KLuTe2 in R-3m, rhombohedral by DFT (PBEsol) → effective mass of electrons 0.42 m0